First-principles data

amorphous HfO2 with 6.7 OH per nm², reaction [C4H10O3Si]H* + Hf(NMe2)4 → [C4H10O3Si]Hf(NMe2)3* + HNMe2 (Hf(NMe2)4 = tetrakis(dimethylamido)hafnium) at a full inhibitor layer of butyltrihydroxysilane (bound by Si(nBu)(OH)3 + OH* → SiC4H11O3* + H2O; 4.2 per nm²), 1.19 nm² cell, gas at 10 Pa
functional: transition-state theory on ωB97M-V//r²SCAN+rVV10
remark: not checked against measurements; one patch of a glass that a learned potential made; the reference layer relaxed to a lower form; with estimated vibrations
activation energy for reaction out of the adsorbed state from the Arrhenius equation at 250 °C: 0.28 eV
decadic logarithm of the rate coefficient in s⁻¹ for reaction out of the adsorbed state at 250 °C: 6.6
log10 of the reverse rate constant in s⁻¹ at 250 °C: 3.0
log10 of the probability of reaction per gas-surface collision at 250 °C: -5.6

pristine TiN(100), reaction Mo(CO)6 → Mo(CO)5* + CO* at a full inhibitor layer of butanoic acid (bound by nPrCOOH → C4H7O2* + ½ H2; 5.6 per nm²), in-plane cell area 1.78 nm², pressure of the gas 10 Pa
functional: transition-state theory on rev-vdW-DF2//r²SCAN+rVV10
remark: not checked against measurements; from a constrained structure, not a true saddle; its electronic state is in doubt; with estimated vibrations
activation energy for reaction out of the adsorbed state from the Arrhenius equation at 250 °C: 5.12 eV
decadic logarithm of the rate coefficient in s⁻¹ for reaction out of the adsorbed state at 250 °C: -38.7
log10 of the probability of reaction per gas-surface collision at 250 °C: -52.6

(101) surface of α-cristobalite SiO2 with 4.9 single Si-OH groups per nm², reaction O-H* + Ru(PhEt)(Et-chd) → O-Ru(PhEt)(Et-chd·H)* (Ru(PhEt)(Et-chd) = (1-ethyl-1,4-cyclohexadiene)(ethylbenzene)ruthenium), in-plane cell area 1.63 nm², pressure of the gas 10 Pa
functional: transition-state theory on rev-vdW-DF2//r²SCAN+rVV10
remark: this method missed its lab check on sticking probabilities; a lower path may exist
activation energy for reaction out of the adsorbed state from the Arrhenius equation at 250 °C: 0.98 eV
decadic logarithm of the rate coefficient in s⁻¹ for reaction out of the adsorbed state at 250 °C: 3.1
log10 of the reverse rate constant in s⁻¹ at 250 °C: 8.6
log10 of the one-way (forward) rate per site in s⁻¹ at 250 °C, with no reverse reaction: -4.6

W(110) (clean surface), reaction CH3S* + H2O → MeSH + OH* at a full inhibitor layer of methanethiol (bound by MeSH → CH3S* + ½ H2; 8.1 per nm²), in-plane cell area 1.48 nm², pressure of the gas 10 Pa
functional: transition-state theory on optB88-vdW//r²SCAN+rVV10
remark: r2SCAN+rVV10 missed its lab check on layers' densities and losses; a higher saddle may lie on the way; other bonds change too
activation energy for reaction out of the adsorbed state from the Arrhenius equation at 250 °C: 1.42 eV
decadic logarithm of the rate coefficient in s⁻¹ for reaction out of the adsorbed state at 250 °C: -2.6
log10 of the reverse rate constant in s⁻¹ at 250 °C: 12.4
log10 of the probability of reaction per gas-surface collision at 250 °C: -16.0

Ru(0001) (clean surface), reaction Si(NCO)4 → Si(NCO)3* + NCO* at a full inhibitor layer of (dimethylamino)trimethylsilane (bound by SiMe3(NMe2) → SiC5H14N* + ½ H2; 1.9 per nm²), less one molecule per cell,, in-plane cell area 1.57 nm², pressure of the gas 10 Pa
functional: transition-state theory on optB88-vdW//r²SCAN+rVV10
remark: not checked against measurements; an unconfirmed saddle; with estimated vibrations
activation energy for reaction out of the adsorbed state from the Arrhenius equation at 250 °C: 1.57 eV
decadic logarithm of the rate coefficient in s⁻¹ for reaction out of the adsorbed state at 250 °C: -2.1
log10 of the reverse rate constant in s⁻¹ at 250 °C: 6.8
log10 of the one-way (forward) rate per site in s⁻¹ at 250 °C, with no reverse reaction: -2.1